Calculated properties

Calculations on the neutral point defect H_i in TiLi2N2 (P-3m1) (45 atoms/cell) with PBEsol yield a M_tot per cell of 0.926 Bohr magnetons and a maximum local spin moment of 0.312 Bohr magnetons.
With r2SCAN, we obtain for the point defect Re_Ta in β-TaLi3O4 (1 of 4 replaced) a M_tot per cell of 2 Bohr magnetons.